DFT results

Q: What does r²SCAN give for the (010) surface of Ga6P2As3Sb [Cm, No. 8] (6.0 Å thin film)?
A: The valence band maximum below the vacuum level is 5.4 eV.

Task: estimate the r2SCAN+rVV10 result for Mn substituting for Cu in Cu2CdGeS3Te [Cm] (1 in 8) (remark: doubtful: the moment doesn't fit the electron count, so bands are partly filled on this k-mesh).
Answer: M_tot per cell 4.201 μ_B and maximum spin magnetic moment on a single atom 4.179 μ_B

Q: What does r²SCAN give for the (100) surface of WFePt2 [I4/mmm, No. 139] (7.5 Å thin film) (remark: doubtful: it includes the strain energy of another functional's geometry)?
A: The E_surf is 2.5 J/m².

Q: What does SevenNet-l3i5 (machine-learned potential) give for the (11-20) surface of BaSrPtGe [R3m, No. 160] (11.0 Å thin film)?
A: The E_surf is 0.5 J/m².

Q: What does vdW-DF3-opt1 give for a Li substitutional on Cu (LiCu) in 2H-YCuO2 (sublattice concentration 1/8)?
A: The calculated largest spacing between adjacent energy levels near the Fermi level is 2.682 eV and the calculated occupied-unoccupied gap is 2.682 eV.
In the lab, undoped YCuO2 (phase not stated) shows an optical gap of 3.5 eV.

Q: What does r²SCAN give for an Al substitutional on Cd (AlCd) (next to 4 Te) in Cd3Hg2STe4 [P1, No. 1] (sublattice concentration 1/9) (remark: doubtful)?
A: The substitution energy E_sub is 0.6 eV.

Q: What does HSE give for the (100) surface of SrCuGaSi2 [I-4m2] (4.3 Å film)?
A: The calculated band gap is 0.0 eV.

Task: estimate the HSE result for a C substitutional on B (CB) in ZrCo3B2 [P6/mmm, No. 191] (sublattice concentration 1/12).
Answer: density of states N(E) averaged over approximately EF ± 0.4 eV 0.334 states/eV per atom

Task: estimate the r2SCAN+D3(BJ)+SOC result for a Ta substitutional on Ti (TaTi) (14-fold site) in Ti6Ga2C [P-62m, No. 189] (sublattice concentration 1/18) (remark: doubtful: it includes the strain energy of another functional's geometry).
Answer: substitution energy E_sub 0.3 eV

Task: estimate the r²SCAN result for the (001) surface of In2ZrCl6 [C2/m, No. 12] (5.7 Å thin film) (remark: doubtful: it includes the strain energy of another functional's geometry).
Answer: E_surf 0.0 J/m²

Q: What does r²SCAN give for the (110) surface of CoCrO4 (cobalt chromate) [Cmcm, No. 63] (8.9 Å thin film)?
A: The magnetization M is 0.7 μ_B/atom.

Q: What does r2SCAN+SOC give for B19 NbPt?
A: The density of states N(E) averaged over approximately EF ± 0.2 eV is 0.824 states/eV per atom and the mean Fermi velocity ⟨vF⟩ is 4.049 10⁵ m/s.

Q: What does GGA-PBEsol give for Mo2Ga2C [P6_3/mmc, No. 194]?
A: The heat of formation is -0.2 eV atom⁻¹.

Q: What does HISS+SOC give for the (11-20) surface of RbK2Bi [P-6m2, No. 187] (12.4 Å thin film) (remark: doubtful: the gap is so narrow that the bands may be crossed or inverted)?
A: The calculated band gap is 0.1 eV.

Task: estimate the SG4 result for the (110) surface of Sc5Ir4Ga [P4/mmm, No. 123] (4.5 Å thin film).
Answer: E_vac − EF 3.7 eV

Q: What does GGA-PBEsol give for an Ag substitutional on In (AgIn) in Zr3Pd2In [P4/mmm, No. 123] (sublattice concentration 1/4)?
A: The density of states N(E) averaged over approximately EF ± 0.4 eV is 0.958 states/eV per atom.